Calculated properties

SOGGA predicts that antimony on the germanium site (SbGe) in tetragonal Hf3Ge2 (space group P4/mbm, No. 127) (1/12 substitution) has a density of states within about 0.4 eV of the Fermi level of 0.633 states/eV per atom.